First-principles data

| Crystal | Symmetry | System | Method | Remark | Result |
|---|---|---|---|---|---|
| Zn2TaN3 | Cmc21 | (100) surface, 9.7 Å film | HSE06 hybrid DFT | - | electron affinity 2.75 eV |
| NaCdAs | F-43m | Hg substituting for Cd, 12.5% Hg | HSE06 hybrid DFT | - | computed gap between filled and empty levels 0.000 eV |
| Al3N2As | P6_3mc | neutral Al vacancy (V_Al) (next to 1 N), 48-site supercell | DFT (PBEsol) | - | density of states within about 0.4 eV of the Fermi level 0.093 states/eV per atom |
| Sr3Al2Hf3O12 | R3 | neutral O vacancy (V_O) (site 1 of 4), 40-site supercell | GW (G₀W₀@HSE06) | doubtful | computed widest gap near the Fermi level 3.889 eV |
| In2GaAl4P7 | Cm | - | HSE06 hybrid DFT | - | computed widest gap near the Fermi level 2.167 eV; computed gap between filled and empty levels 2.167 eV |
| Mn3Cu4Ge2 | P-62m | (10-10) surface plane, 6.0 Å slab | DFT (PBEsol) | - | surface energy 1.53 J/m2 |
| Ba2Bi2O5 | Pnma | - | DFT (PBEsol) | - | computed band gap 2.18 eV |
| Cu2Al | - | (001) film, ca. 11 Å thick, outermost aluminum exchanged for indium | DFT (PBEsol) | - | computed band gap 0.00 eV |
| La2AuGe | Fm-3m | (110) surface plane, 7.9 Å slab | DFT (PBEsol) | - | surface energy 0.84 J/m2 |
| CaS2O6 | R3 | sheet, 2 layers | rVV10 | - | cleavage energy 0.16 J/m2 |
| Hg2Zn3Se5 | Imm2 | - | SCAN+rVV10 | - | computed band gap 0.41 eV |
| BaMgCu2 | R-3m | (11-20) surface plane, 4.5 Å slab | HSE06 hybrid DFT | doubtful: it includes the strain energy of another functional's geometry | surface energy 0.62 J/m2 |